First-principles data

YSc2In3Te4S2 in No. 5 by PBEsol (remark: doubtful: the cell and its end members may not have kept one structure) → formation energy referenced to the C2/m phases of YSc2In3Te6 and YSc2In3S6 11.46 meV atom⁻¹
YSc2In3TeS5 in No. 8 by r2SCAN (remark: doubtful: the cell and its end members may not have kept one structure) → formation energy referenced to the C2/m phases of YSc2In3Te6 and YSc2In3S6 -17.04 meV atom⁻¹